First-principles data

diamond cubic elemental silicon, H at an interstitial site neighboring the vacancy, charge -1, spin 1, about C3v symmetry, nucleus: Si with 4 Si at 2.36 Å, 3.95 Å from the atom with the most spin, mean of 3 alike | HSE06 (remark: the ground state is unsure) | spin-up minus spin-down electron count in the atom's Voronoi cell 0.023 electrons | integrated s spin density inside the atomic PAW sphere 0.002 electrons | p-orbital spin population in the atom's PAW sphere 0.009 electrons | integrated d spin density inside the atomic PAW sphere 0.001 electrons